DFT results

K4RuN6O12 (R-3) | HSEsol | calculated maximum gap around the Fermi energy 4.032 eV | calculated E_LUMO − E_HOMO 4.032 eV
GeMn₂, (10-10)-oriented slab, about 14 Å thick, with Fe for the outermost Mn | HSEsol (remark: doubtful) | work function 4.59 eV
orthorhombic Cu₂La₂O₅ (100) (Pbam, orthorhombic), 8.1 Å film | DFT (PBEsol) | work function 3.38 eV
tetragonal In₃NSb₂ (I-4m2, tetragonal), Sn_In center (next to 4 Sb), 1 in 15 | DFT (PBEsol) | ΔE_sub 0.12 eV
monoclinic As₂S₂Se (P2₁/c, monoclinic), two-dimensional crystal, 1 layer | DFT (LDA) | EA 3.85 eV
monoclinic Cl₃RbSn (100) (P2₁/m, monoclinic), 22.0 Å film | vdW-DF3-opt2 | VBM depth below vacuum 6.01 eV
FePt3Ga (C2/c) | DFT (r2SCAN) | formation energy -0.44 eV atom⁻¹
monoclinic Ga₂Pt₂SrY (C2/m, monoclinic), neutral V_Sr center, 24-atom cell | OFR2 | electronic density of states near the Fermi level (within about 0.4 eV) 0.591 states/eV per atom
PbO2 (Pnnm), (100) surface, 12.5 Å film | WC (remark: doubtful: it includes the strain energy of another functional's geometry) | surface energy 0.79 J/m^2
monoclinic As₄CdGePbZn (C2, monoclinic) | PET-MAD-S 1.6 (machine-learned potential) | cell volume per atom 25.9 Å^3/atom
trigonal Sb₂VZr₆ (P31m, trigonal), neutral Hᵢ center, 27-atom cell, from the pure elements | DFT (LDA) (remark: doubtful: it includes the strain energy of another functional's geometry) | formation energy E_f -1.09 eV
orthorhombic AuK₃Sn₄ (Pmmn, orthorhombic) | LC-ωPBE | calculated maximum gap around the Fermi energy 3.940 eV | calculated E_LUMO − E_HOMO 3.940 eV
Ba2Ti3Se8 (C2/m) | DFT (PBEsol) | lowest zone-center optical phonon frequency (negative if imaginary) -60.71 cm⁻¹
trigonal AlAsInSb (P3m1, trigonal), neutral Al_Sb center, 36-atom cell | BEEF-vdW (remark: doubtful) | net spin magnetization integrated over the cell 0.253 μB | maximum spin magnetic moment on a single atom 0.019 μB
tetragonal AgMg₂Pt₉ (P4/mmm, tetragonal) | DFT (PBEsol) | electronic density of states near the Fermi level (within about 0.4 eV) 0.758 states/eV per atom
orthorhombic As₂IrLaRh (Cmme, orthorhombic), Si_As center (4-fold site), 1 in 12 | DFT (PBEsol) | ΔE_sub -0.55 eV